First-principles data

a single Ir adatom at an A step (with a square microfacet), with Co in every second site of its edge, of Ir(111) | transition-state theory on RPBE with PBEsol's prefactor (remark: the same calculation in r2SCAN+rVV10 missed its lab check on barriers; the adatom is metastable, as it's lower once it enters or rearranges the surface; the added element's arrangement is assumed; the prefactor is assumed, and may be tenfold off) | Γex per path for step descent at 25 °C 5.7e+08 s⁻¹ | Γex per path for step descent at 100 °C 3.1e+09 s⁻¹ | Γex per path for step descent at 250 °C 2.2e+10 s⁻¹ | Γex per path for step descent at 400 °C 6.4e+10 s⁻¹
single Cu adatom at a B-type step on Cu(111) with 50% Ti in the edge row, at every other site | transition-state theory on r2SCAN+rVV10 with PBEsol's prefactor (remark: this method missed its lab check on barriers; the slab's magnetism may be an artefact; the added element's arrangement is assumed; the prefactor is assumed, and may be tenfold off; only a scale, as the barrier is under 3 kT) | Γex per path for step descent at 25 °C 2.2e+11 s⁻¹ | Γex per path for step descent at 100 °C 3.4e+11 s⁻¹ | Γex per path for step descent at 250 °C 5.8e+11 s⁻¹ | Γex per path for step descent at 400 °C 7.7e+11 s⁻¹
single Mo atom adsorbed at an A-type, square-microfaceted step of Rh(111) | transition-state theory on RPBE with PBEsol's prefactor (remark: the same calculation in r2SCAN+rVV10 missed its lab check on barriers; the adatom is metastable, as it's lower once it enters or rearranges the surface; the prefactor is assumed, and may be tenfold off) | Γex per path for step descent at 25 °C 3.8e+08 s⁻¹ | Γex per path for step descent at 100 °C 2.4e+09 s⁻¹ | Γex per path for step descent at 250 °C 1.9e+10 s⁻¹ | Γex per path for step descent at 400 °C 6.2e+10 s⁻¹
Ru monomer at a triangular-microfacet B step of Ru(0001) with every third edge atom replaced by Mg | transition-state theory on PBEsol (remark: the same calculation in r2SCAN+rVV10 missed its lab check on barriers; the adatom is metastable, as it's lower once it enters or rearranges the surface; functionals disagree on its spin; the added element's arrangement is assumed; the prefactor is assumed, and may be tenfold off) | Γex per path for step descent at 25 °C 750 s⁻¹ | Γex per path for step descent at 100 °C 65000 s⁻¹ | Γex per path for step descent at 250 °C 1.1e+07 s⁻¹ | Γex per path for step descent at 400 °C 1.8e+08 s⁻¹